Calculated properties

Formula  Symmetry  Case  Theory  Result
ordered Mg0.5Zn0.5O  R3m, no. 160  biaxially strained by -2.25% in the (10-10) plane  rigid-ion Morse (force field)  energy relative to the unstrained cell 6.061 meV/atom; mean in-plane stress, positive in tension -3.579 GPa
cubic antiperovskite Na3OI  -  under biaxial strain of +2.4% in the (001) plane, other dimensions fixed  HSE06@PBE  computed band gap 3.28 eV
CaCu5-type LaNi5  -  biaxially strained by -0.8% in the (0001) plane  PET-OMat-S (machine-learned potential)  energy relative to the unstrained cell 1.351 meV/atom; mean in-plane stress, positive in tension -1.930 GPa
Au1 Pt1  P4/mmm, no. 123  biaxially strained by +1% in the (110) plane  PBEsol+SOC  density of states within about 0.2 eV of the Fermi level 0.712 states/eV per atom; mean Fermi velocity 5.193 10⁵ m/s